Computed values

Tc replacing Re in tetragonal Ba2CaReO6 (1 in 4) was studied in PBEsol, where its density of states within about 0.4 eV of the Fermi energy equals 0.440 states/eV per atom. Within r²SCAN, a neutral Co-on-Nb antisite (next to 5 Al, 7 Co and 4 Nb) in NbCoAl (Amm2) (36-atom cell) (remark: doubtful) is found to have a density of states within about 0.4 eV of the Fermi energy of 0.788 states/eV per atom, a spin polarisation of the electronic states near the Fermi level of -19.13 %, a total magnetization of the cell of 10.45 μB and a largest single-site spin moment (m_max) of 1.693 μB. Within optB88-vdW, ordered WS0.5Te1.5 (Pm, monoclinic) is found to have a density of states within about 0.4 eV of the Fermi energy of 0.256 states/eV per atom. Within r²SCAN+SOC, Pd replacing Ag (site 1 of 5) in Au3Ag12Cu (P4/mmm, tetragonal) (1 in 24) is found to have a density of states within about 0.4 eV of the Fermi energy of 0.298 states/eV per atom. Within PBEsol, LaMn3Ge2 (P6_3/mmc, hexagonal) is found to have a density of states within about 0.4 eV of the Fermi energy of 0.970 states/eV per atom, a spin polarisation of the electronic states near the Fermi level of 8.67 % and a largest single-site spin moment (m_max) of 1.998 μB. Ti3MoAl2 (P-3m1, trigonal) was studied in HSE06, where its density of states within about 0.4 eV of the Fermi energy equals 0.320 states/eV per atom. Ca3Mg3In8 (C2/m, monoclinic) was studied in HLE17, where its density of states within about 0.4 eV of the Fermi energy equals 0.373 states/eV per atom. Within AM05, As replacing Se (4-fold site) in CuBSe2 (C2/m, monoclinic) (1 in 16) is found to have a density of states within about 0.4 eV of the Fermi energy of 0.240 states/eV per atom. VGa2O4 (Imma) was studied in AM05, where its density of states within about 0.4 eV of the Fermi energy equals 0.368 states/eV per atom and its largest single-site spin moment (m_max) equals 2.256 μB. Within PBEsol, a neutral N vacancy in NbCrN (P4/nmm) (24-atom cell) is found to have a density of states within about 0.4 eV of the Fermi energy of 0.478 states/eV per atom. CoNiSi (Pnma, orthorhombic) was studied in WC, where its density of states within about 0.4 eV of the Fermi energy equals 0.792 states/eV per atom. V2AlN (P6_3/mmc, hexagonal) was studied in PBEsol, where its density of states within about 0.4 eV of the Fermi energy equals 0.709 states/eV per atom. Within HSE06, W2Ru3Co3 (P-6m2) is found to have a density of states within about 0.4 eV of the Fermi energy of 0.456 states/eV per atom. Within r²SCAN, RuCoZn6 (Pmm2, orthorhombic) is found to have a density of states within about 0.4 eV of the Fermi energy of 0.420 states/eV per atom. Within r²SCAN, Ag replacing Pd (next to 6 Au, 2 Cr and 4 Pd) in CrPd3Au2 (P2/m, monoclinic) (1 in 12) is found to have a density of states within about 0.4 eV of the Fermi energy of 0.734 states/eV per atom, a total magnetization of the cell of 0.000 μB and a largest single-site spin moment (m_max) of 3.702 μB. Sc2IrCo (P4/mmm, tetragonal) was studied in r²SCAN, where its density of states within about 0.4 eV of the Fermi energy equals 0.385 states/eV per atom, its spin polarisation of the electronic states near the Fermi level equals 2.66 % and its largest single-site spin moment (m_max) equals 1.229 μB.